Computed values

With HSE06, we obtain for Ti2ScBa3O9 (space group P-3m1) (remark: doubtful: the cell isn't fully relaxed) a formation enthalpy of -3.10 eV per atom.